{"formula": "monoclinic CdAg2SiSeTe3", "sg": "Cm", "xc": "PET-OMat-S+D3(BJ) (machine-learned potential)", "incompressibility [GPa]": 30}
{"formula": "monoclinic PdPtBa2 (100) surface", "sg": "P21/m", "case": "film 17.1 angstroms in thickness", "xc": "DFT-r2SCAN", "avg. NN distance r_NN [Å]": 2.981, "extent of the slab's atomic coordinates along the surface normal [Å]": 15.04, "minimum interatomic distance [Å]": 2.781}
{"formula": "Cd2ZnS2Te", "sg": "Cm", "xc": "DFT-HSE06", "calculated maximum bandgap in the neighbourhood of the Fermi energy [eV]": 1.499, "calculated ε(lowest unoccupied) − ε(highest occupied) [eV]": 1.499}
{"formula": "rhombohedral Ag3Au2", "sg": "R-3m", "xc": "DFT-HSE06", "density of electronic states g(E) within roughly 0.2 eV on either side of the Fermi level [states/eV per atom]": 0.229}
{"formula": "rhombohedral Sn3P4", "sg": "R-3m", "case": "neutral P vacancy (site 2 of 2), 28-atom cell, Sn-rich growth conditions", "xc": "PET-OMAD-S (machine-learned potential)", "formation energy E_f [eV]": 0.43}
{"formula": "hexagonal MnY6As2 (10-10) surface", "sg": "P-62m", "case": "film 6.7 angstroms in thickness", "xc": "DFT-PBEsol", "surface energy per unit area [J m⁻²]": 0.96}
{"formula": "NaMg2AlS4", "sg": "I-42m", "xc": "HISS", "calculated maximum bandgap in the neighbourhood of the Fermi energy [eV]": 5.044, "calculated ε(lowest unoccupied) − ε(highest occupied) [eV]": 5.044}
{"formula": "orthorhombic Ru6MnV5 (010) surface", "sg": "Cmmm", "case": "film 6.3 angstroms in thickness", "xc": "PET-OMat-S (machine-learned potential)", "remark": "not the ground state", "surface energy per unit area [J m⁻²]": 2.46}
{"formula": "LaCrS3", "sg": "Pnma", "case": "(001) surface, 13.0 Å film", "xc": "DFT-HSE06", "maximum local spin moment [μB]": 3.014}
{"formula": "cubic Se (111) surface", "sg": "Pm-3m", "case": "film 12.9 angstroms in thickness", "xc": "DFT-HSE06", "remark": "doubtful", "density of electronic states g(E) within roughly 0.2 eV on either side of the Fermi level [states/eV per atom]": 0.368}
{"formula": "tetragonal CuAg2PTe4", "sg": "I-4", "case": "Au substituting for Ag (site 2 of 2), substituted fraction x = 1/8", "xc": "DFT-PBEsol", "calculated ε(lowest unoccupied) − ε(highest occupied) [eV]": 0.000}
{"formula": "monoclinic CuScSSe", "sg": "C2/m", "xc": "DFT-HSE06", "enthalpy of formation [eV atom⁻¹]": -1.43}
{"formula": "tetragonal Cr5B2Ge", "sg": "I4/mcm", "case": "neutral Ge antisite on the B site, 32-site supercell, all Δμ = 0 relative to the elemental phases", "xc": "r²SCAN+rVV10", "formation energy E_f [eV]": 2.97}
{"formula": "hexagonal InAu (10-10) surface", "sg": "P63/mmc", "case": "film 14.9 angstroms in thickness", "xc": "PET-OMat-S (machine-learned potential)", "surface energy per unit area [J m⁻²]": 0.46}
{"formula": "rhombohedral V3NbTe8", "sg": "R-3m", "case": "2D form, 2-layer-thick film", "xc": "HSE06+D3(BJ)", "density of electronic states g(E) within roughly 0.2 eV on either side of the Fermi level [states/eV per atom]": 0.252, "degree of spin polarisation around E_F [%]": 21.14, "maximum local spin moment [μB]": 2.102}
{"formula": "Hf4CoP", "sg": "P4/mcc", "case": "(101) surface, 8.1 Å film", "xc": "SOGGA", "remark": "doubtful: it includes the strain energy of another functional's geometry", "surface energy per unit area [J m⁻²]": 2.22}